Crystal, System, Functional, net charge of the reacting Si atom from Bader analysis of the transition state [e], net charge of the reacting C atom from Bader analysis of the transition state [e], net charge of the reacting H atom from Bader analysis of the transition state [e]
"bilayer-stepped 4H-SiC(000-1), otherwise H-saturated", "reaction H(g) + CH3* → CH4(g) (abstraction by a radical) at a surface Si atom at a step's edge, H adsorbed on a neighbouring Si atom, 2.62 nm² slab cell", r²SCAN+rVV10, 2.50, -0.40, -0.11